DFT results

* gas-phase ion-pair formation e⁻ + Cu(OH)(iPr-amd) → Cu(OH)⁻ + iPr-amd⁺ (rearranged) + e⁻, iPr-amd: N,N'-diisopropylacetamidinato: r2SCAN-D4//ωB97X-D3(BJ) (remark: not checked against measurements) thermochemical reaction threshold ΔE(0 K) 7.60 eV
* gas-phase dissociative ionization e⁻ + CoCp(py) → Co(py)⁺ + Cp + 2 e⁻, py: pyridine: ωB97M-V//ωB97X-D3(BJ) (remark: not checked against measurements) thermochemical reaction threshold ΔE(0 K) 8.98 eV
* gas-phase ion-pair formation e⁻ + Co(CO)2(NO)(thf) → Co(CO)2(thf)⁺ + NO⁻ + e⁻, thf: tetrahydrofuran: ωB97M-V//ωB97X-D3(BJ) (remark: not checked against measurements; spin-contaminated) thermochemical reaction threshold ΔE(0 K) 7.06 eV
* the gas-phase dissociative electron attachment e⁻ + Mn(SiH3)(CO)5 → Mn(CO)5 + SiH3⁻: PBE0-D3(BJ)//ωB97X-D3(BJ) (remark: not checked against measurements) thermochemical reaction threshold ΔE(0 K) 1.21 eV
* Co(CF3)(CO)2⁻ + CO⁺ ion-pair channel of gas-phase Co(CF3)(CO)3 under electron impact: r2SCAN-D4//ωB97X-D3(BJ) (remark: not checked against measurements; the double hybrid and the other functionals disagree; a ground state's spin is unsure) thermochemical reaction threshold ΔE(0 K) 13.12 eV
* gas-phase dissociative ionization e⁻ + MgCpCl → MgCp + Cl⁺ + 2 e⁻: PBE0-D3(BJ)//ωB97X-D3(BJ) (remark: not checked against measurements) thermochemical reaction threshold ΔE(0 K) 17.74 eV
* gas-phase dissociative ionization e⁻ + Hf(iPr)(NMe2)3 → Hf(NMe2)3⁺ + iPr + 2 e⁻: ωB97M-V//ωB97X-D3(BJ) (remark: not checked against measurements) thermochemical reaction threshold ΔE(0 K) 8.35 eV
* gas-phase dissociative ionization e⁻ + MoO(NMe2)2 → MoO(NMe2) + NMe2⁺ (rearranged) + 2 e⁻: r2SCAN-D4//ωB97X-D3(BJ) (remark: not checked against measurements) thermochemical reaction threshold ΔE(0 K) 9.03 eV